Simulation summary

Within PBEsol, diffusion of N within the plane of the Σ3 (111)/[1-10] symmetric tilt GB of FCC Cu (remark: the same calculation in r2SCAN missed its lab check) is found to have an energy of the segregated solute minus that at its most stable site in bulk Cu of -0.09 eV.